According to r2SCAN, the (311) face of fluorite-type Al2Au (5.4 Å thick film) has a mean nearest-neighbour (NN) spacing of 2.538 Å, a film thickness t from the outermost nuclear positions of 4.290 Å and a shortest interatomic distance of 2.494 Å. According to r2SCAN, the (10-10) face of LuMg2 Laves phase (10.2 Å thick film) has a mean nearest-neighbour (NN) spacing of 3.072 Å, a film thickness t from the outermost nuclear positions of 9.009 Å and a shortest interatomic distance of 2.850 Å. At the HSE06 level, the (100) surface of AgTaO3 [P4/mbm] (8.3 Å film) shows a mean nearest-neighbour (NN) spacing of 2.014 Å, a film thickness t from the outermost nuclear positions of 7.630 Å and a shortest interatomic distance of 1.823 Å. According to PBEsol, the (111) surface of Co [Fm-3m] (18.0 Å film) has a mean nearest-neighbour (NN) spacing of 2.421 Å, a film thickness t from the outermost nuclear positions of 15.91 Å and a shortest interatomic distance of 2.398 Å.